Calculated properties

Task: estimate the rev-vdW-DF2 result for atomic H adsorbed on Al/Co-terminated CoAl(110) precovered with 4.4 AlCl per nm² (0.91 nm² cell).
Answer: smallest bond length between H of the adsorbate and Co of the surface 1.66 angstrom